ωB97M-V//r²SCAN+rVV10 gives the ligand transfer F* + SiCl4 → Cl* + SiFCl3, which hands Cl to a top Si atom (originally bonded to 3 O and 1 F) on a-SiO2 surface, F surface density 4.1 nm⁻² (surface unit cell of 1.45 nm²) (remark: not checked against measurements; one patch of a glass that a learned potential made) an initial-state adsorption energy E_ads (negative values indicate binding) of -0.57 eV, an energy change of reaction, separated reactants to products after desorption of 0.02 eV, an energy of reaction from the isolated reactants to the adsorbed products, without desorption of -0.22 eV and a desorption energy of the volatile product of 0.24 eV.
DFT (r2SCAN) predicts that the 10 O atoms (those within 4 Å of the defect) at interstitial H (charge -1; as H on metal; nearest metals Zn at 1.6 Å, Ga at 2.4 Å, Ga at 2.6 Å, Zn at 3.3 Å and Zn at 3.4 Å) in amorphous InGaZnO4 (cooled at 270 K/ps) (remark: not checked against measurements; a learned potential made the glass; usually not the lowest form at this charge; includes a lasting rearrangement of the glass; without the cell's charged background, about 0.2 eV higher per unit of positive charge) has a mean initial-state ΔEB(O 1s) relative to the same atoms with no defect of -0.08 eV.